Computed values

zinc-blende indium monophosphide in F-43m, no. 216, Pt_In, global-minimum configuration found for each charge state by hybrid DFT (HSE06) (remark: the spin is unsure) => relaxation volume (charge -1, Fermi level at the valence band top) -14.1 Å³, relaxation volume (charge -1, Fermi level at the conduction band bottom) -28.3 Å³, slope of the formation energy with tensile biaxial strain in the (001) plane (charge -1, Fermi level at the valence band top, minimum over orientations) 17 meV/%, slope of the formation energy with tensile biaxial strain in the (001) plane (charge -1, Fermi level at the valence band top, maximum over orientations) 76 meV/%, slope of the formation energy with tensile strain under uniaxial stress along [110] (charge -1, Fermi level at the valence band top, minimum over orientations) -25 meV/%, slope of the formation energy with tensile strain under uniaxial stress along [110] (charge -1, Fermi level at the valence band top, maximum over orientations) 42 meV/%
zinc-blende GaSb in F-43m, Ga on Sb's site, in its lowest form at each charge by hybrid DFT (HSE06) (remark: not checked against measurements) => relaxation volume (charge -1, Fermi level at the valence band top) -7.8 Å³, relaxation volume (charge -1, Fermi level at the conduction band bottom) -32.3 Å³, slope of the formation energy with tensile biaxial strain in the (001) plane (charge -1, Fermi level at the valence band top) 30 meV/%, slope of the formation energy with tensile strain under uniaxial stress along [110] (charge -1, Fermi level at the valence band top, minimum over orientations) -5 meV/%, slope of the formation energy with tensile strain under uniaxial stress along [110] (charge -1, Fermi level at the valence band top, maximum over orientations) 34 meV/%
rhombohedral lanthanum aluminum oxide in R-3c, no. 167, N_O-Si_Al, global-minimum configuration found for each charge state by DD-r²SCAN (remark: rough, as the host's stress is far from linear; not checked against measurements) => relaxation volume (charge +1, Fermi level at the valence band top) -2.3 Å³, relaxation volume (charge +1, Fermi level at the conduction band bottom) -3.6 Å³
zinc-blende ZnS, vanadium replacing Zn, global-minimum configuration found for each charge state by DFT (r2SCAN) (remark: not checked against measurements) => relaxation volume (charge +1, Fermi level at the valence band top) 5.4 Å³, relaxation volume (charge +1, Fermi level at the conduction band bottom) 14.7 Å³, slope of the formation energy with tensile biaxial strain in the (001) plane (charge +1, Fermi level at the valence band top) -21 meV/%, slope of the formation energy with tensile strain under uniaxial stress along [110] (charge +1, Fermi level at the valence band top) -11 meV/%